At the TM level, Li2BeSiSe4 (space group I-4) shows an E_f of -0.88 eV per atom.
At the optB88-vdW level, Lu3TaN4 (space group Cmmm, No. 65) shows an electronic DOS in a window of about ±0.2 eV centered on the Fermi energy of 0.223 states/eV per atom.